Computed values

compound  space group  case  functional  remark  result
mercury zinc telluride HgZn3Te4  Cm, No. 8  -  r²SCAN  -  average nearest-neighbor distance around Te (CN = 4) 2.699 Å
V2Cl2FBr3  -  sheet  r2SCAN+rVV10  doubtful  CBM depth below vacuum 5.82 eV
indium gallium selenide In3GaSe4  Cm, No. 8  -  PBE+D3(BJ)  -  length of lattice vector a 16.62 Å; cell parameter along the b axis 3.964 Å; c-axis lattice parameter 6.884 Å; ρ 5.396 g/cm³; mean NN distance 2.586 Å; lattice angle β of the conventional cell 97.93 degrees
MoSeTe  P-6m2  neutral Mo vacancy (next to 6 Se), 24-atom cell  LDA  -  net magnetic moment of the simulation cell (spin only) 0.000 μB; largest atomic spin magnetic moment 0.000 μB
indium gallium aluminum phosphide InGaAl2P4  Cm, No. 8  (010) facet, 9.8 Å film  GGA-PBE  doubtful: it includes the strain energy of another functional's geometry  surface energy per unit area 0.76 J/m^2
InGa2AlSbAs3  Cm  -  LDA  -  mixing enthalpy with respect to Cm InGa2AlSb4 and Cm InGa2AlAs4 14.09 meV per atom
Ir2Cu  I4/mcm  (101) surface, 8.8 Å film  GGA-PBEsol  -  density of states within about 0.2 eV of the Fermi energy 1.106 states/eV per atom
Fe-Ni compound Fe2Ni3  C2/m, No. 12  (100) facet, 3.6 Å film  LDA  -  computed E_gap 0.00 eV